Calculated properties

## MgY2Au [P4/mmm], (110) facet, 10.4 Å thick
r2SCAN+D3(BJ)-ATM results
specific surface energy: 1.19 J/m²